Computed values

r2SCAN+SOC predicts that the (110) MgWRh2 surface (P4/mmm) (10.1 Å slab) has a work function Φ of 4.5 eV.
r2SCAN+SOC predicts that the (10-10) Mg3Y2Cu surface (P6_3/mmc) (5.1 Å slab) has a work function Φ of 3.3 eV.
TASK gives the (110) Pt3AuZn2 surface (P4/mmm) (10.1 Å slab) a work function Φ of 4.7 eV.
DFT-LDA gives the (11-20) Zr4GeC2As surface (P-6m2) (8.4 Å slab) a work function Φ of 3.8 eV.
r2SCAN+rVV10 gives the (010) surface of CoPt5 (Cmmm) (5.8 Å film) a work function Φ of 5.5 eV.
GGA-PBEsol predicts that the (001) Fe3Pt2Pd surface (P2/m) (19.6 Å slab) has a work function Φ of 5.1 eV.
DFT-LDA predicts that a 2D slab of TiCr3Te8 (R-3m) (2-layer stack) has a work function Φ of 5.3 eV.
r²SCAN predicts that the (101) Sr3Au2Sn surface (P4/mmm) (10.8 Å slab) has a work function Φ of 3.1 eV.
HSE predicts that the (100) surface of TaNi7As2 (I4/mmm) (5.5 Å film) has a work function Φ of 4.5 eV.
r²SCAN predicts that the (10-11) surface of Y4Pd2Ag (R-3m) (12.6 Å film) has a work function Φ of 3.0 eV.
DFT-LDA predicts that a (001) surface slab of Nb (thickness t ≈ 14 Å) has a work function Φ of 4.8 eV.
GGA-PBEsol gives the (10-10) CeSn surface (P6_3/mmc) (11.3 Å slab) a work function Φ of 2.6 eV.